Computed values

Calculations on monoclinic Hf2MoWO10 [Cm] with SCAN (remark: doubtful: it includes the strain energy of another functional's geometry) yield a HfWO5–HfMoO5 mixing energy (Pm endmembers as reference) of 0.662 meV atom⁻¹.